Simulation summary

Q: What does r2SCAN+rVV10 give for I4/mcm W5Si3(110) on Fm-3m Al(111)?
A: The work of separation is 3.54 J/m², the shortest distance across is 2.62 Å and the contact potential is 0.521 eV.

Q: What does HSE06+SOC give for the interface of Si with SiGe (Ge fraction 0.46875), (001) orientation, at the in-plane lattice constant of Si?
A: The electron barrier from the first layer into the second is 0.165 eV, the hole barrier from the first layer into the second is -0.493 eV, the theoretical first layer's gap is 1.12 eV and the theoretical second layer's gap is 0.795 eV.

Q: What does PBEsol give for Sc3Ga4 (Immm)?
A: The theoretical band gap is 0.00 eV.

Q: What does r2SCAN give for Al1 P1 Si1 (P3m1)?
A: The strain at the best match to 4H-SiC(0001) that keeps its symmetry is 8.1 %, the smallest cell that fits 4H-SiC(0001) within 2% is 156 Å², the strain at the best simple match to 4H-SiC(0001) that keeps its symmetry is 20.4 % and the strain at the best simple match to 4H-SiC(0001) is 20.4 %.

Q: What does r2SCAN with HSE06 band edges give for Ca on InGaAs2(001) (remark: this method failed a lab check: a barrier's change between two contacts on one III–V crystal; this method failed a lab check: a barrier's change between two nitrides or other such compounds on Si or Ge)?
A: The electron barrier is -0.417 eV and the hole barrier is 0.936 eV.

Q: What does r2SCAN+rVV10 with HSE06 band edges give for tetragonal TlSe(110) grown on tetragonal AlInAs2(100) [zincblende (110)]?
A: The valence offset (film less substrate) is -0.200 eV and the conduction offset (film less substrate) is -1.08 eV.

Task: estimate the r2SCAN+rVV10 result for SiO2(001) (P41212) grown on cubic Sc4C3(100).
Answer: shortest distance across 1.79 Å

Q: What does r2SCAN+rVV10 give for Fm-3m SrTe(100) on P42/mnm TiO2(100)?
A: The work of separation is 0.709 J/m², the shortest distance across is 2.45 Å and the interface dipole is -1.02 eV.